- CdZnSSe [R3m], +1.12% [1-100]/[0001] shear strain: PET-MAD-S 1.6 (machine-learned potential) energy relative to the unstrained cell 0.168 meV/atom, shear stress 0.199 GPa
- ZnSnSb2 [I-42d], [100] axis strained uniaxially by +1.5%: BEEF-vdW energy relative to the unstrained cell 0.838 meV/atom, uniaxial stress, positive in tension 0.572 GPa
- BaCaCdSb2 [Cmc21], [100] axis strained uniaxially by +1%: GGA-PBEsol energy relative to the unstrained cell 0.629 meV/atom, uniaxial stress, positive in tension 0.643 GPa
- SiGe3 [P3m1], +1.5% biaxial strain in the (0001) plane: GFN1-xTB (tight binding) energy relative to the unstrained cell 4.854 meV/atom, mean in-plane stress, positive in tension 2.137 GPa
- Nb3WMo3 [Fmm2], [010] axis strained uniaxially by -0.75%: MACE-MPA-0 (machine-learned potential) energy relative to the unstrained cell 0.599 meV/atom, uniaxial stress, positive in tension -1.520 GPa
- indium beta-alumina (InAl11O17), +1% isotropic strain within the (10-10) plane: r2SCAN meta-GGA energy relative to the unstrained cell 2.180 meV/atom, mean in-plane stress, positive in tension 3.221 GPa
- AgAlO2 [Pna21], +1% biaxial strain in the (001) plane: PET-MAD-S 1.6+D3(BJ) (machine-learned potential) energy relative to the unstrained cell 0.909 meV/atom, mean in-plane stress, positive in tension 1.114 GPa
- Ti2MoGe6 [C222], -1% isotropic strain within the (001) plane: SevenNet-l3i5 (machine-learned potential) energy relative to the unstrained cell 2.460 meV/atom, mean in-plane stress, positive in tension -2.494 GPa
- Hf2Pt2S3Se5 [P3m1], [1-100] axis strained uniaxially by -1%: PET-MAD-S 1.6+D3(BJ) (machine-learned potential) energy relative to the unstrained cell 0.732 meV/atom, uniaxial stress, positive in tension -1.102 GPa
- Ba2AgAu4Sb3 [P-4m2], [110] axis strained uniaxially by +2.25%: MACE-MPA-0 (machine-learned potential) energy relative to the unstrained cell 1.084 meV/atom, uniaxial stress, positive in tension 0.584 GPa
- In7P5As2 [I-4m2], under biaxial strain of +4.5% in the (100) plane, other dimensions fixed: GGA-PBEsol energy relative to the unstrained cell 44.24 meV/atom, mean in-plane stress, positive in tension 5.464 GPa
- Sn2Si4C3Ge3 [Pmm2], +1% isotropic strain within the (010) plane: MACE-MPA-0 (machine-learned potential) energy relative to the unstrained cell 1.734 meV/atom, mean in-plane stress, positive in tension 1.573 GPa
- PdCu4 [P42/m], +2.4% isotropic strain within the (001) plane: PET-MAD-S 1.6 (machine-learned potential) energy relative to the unstrained cell 4.102 meV/atom, mean in-plane stress, positive in tension 2.104 GPa
- Ag3AsO4 [P-43n], -3% biaxial strain in the (001) plane: PET-MAD-S 1.6 (machine-learned potential) energy relative to the unstrained cell 6.749 meV/atom, mean in-plane stress, positive in tension -2.499 GPa
- In5P3Sb2 [Imm2], +3% biaxial strain in the (001) plane: GGA-PBEsol energy relative to the unstrained cell 10.96 meV/atom, mean in-plane stress, positive in tension 1.980 GPa
- Sn4SSe3 [C2/m], -0.8% uniaxial strain along [001]: SCAN energy relative to the unstrained cell 0.363 meV/atom, uniaxial stress, positive in tension -0.503 GPa
- C10H14O4Pt [P-1], +1% biaxial strain in the (001) plane: rVV10 energy relative to the unstrained cell 0.140 meV/atom, mean in-plane stress, positive in tension 0.241 GPa
- HfSnSe4 [P-3m1], under biaxial strain of +2% in the (0001) plane, other dimensions fixed: optB88-vdW energy relative to the unstrained cell 8.551 meV/atom, mean in-plane stress, positive in tension 2.448 GPa
- TaCo [Pm-3m], -1% biaxial strain in the (001) plane: EAM (force field) (remark: not the ground state) energy relative to the unstrained cell -0.617 meV/atom, mean in-plane stress, positive in tension 0.732 GPa
- HfZr2TiO8 [C222], +1.5% biaxial strain in the (010) plane: MACE-MPA-0 (machine-learned potential) energy relative to the unstrained cell 4.518 meV/atom, mean in-plane stress, positive in tension 3.434 GPa
- BaSr3O8 [Fmmm], -1% uniaxial strain along [001]: r2SCAN meta-GGA energy relative to the unstrained cell 1.066 meV/atom, uniaxial stress, positive in tension -1.935 GPa
- La2TiGeO7 [Cmc21], +4.5% [001]/[100] shear strain: GGA-PBEsol energy relative to the unstrained cell 9.536 meV/atom, shear stress 5.529 GPa
- SiSn [Cm], -1.5% isotropic strain within the (001) plane: GGA-PBEsol energy relative to the unstrained cell 4.946 meV/atom, mean in-plane stress, positive in tension -1.840 GPa
- Sn4SiGe3 [R3m], ε = +1.5% along [0001], all other strain components zero: GFN1-xTB (tight binding) energy relative to the unstrained cell 1.765 meV/atom, uniaxial stress, positive in tension 1.462 GPa